Computed values

An O atom (of a hydroxyl; neighbours Zn at 2.09 Å (which has 4 O), In at 2.28 Å (6 O), In at 2.52 Å (6 O); H at 0.977 Å; 0.98 Å from the defect) at interstitial H (charge +1; as a hydroxyl; nearest metals Zn at 2.4 Å, Zn at 2.6 Å, In at 2.7 Å, Ga at 3.0 Å and In at 3.0 Å) in amorphous InGaZnO4 (cooled at 270 K/ps) was studied in LAK on r²SCAN geometries (remark: such values missed their lab check; a learned potential made the glass; includes a lasting rearrangement of the glass; the sign means little, as η is near 1), where its C_Q (e²qQ/h) of ¹⁷O equals -5.20 MHz and its EFG asymmetry parameter η equals 0.80.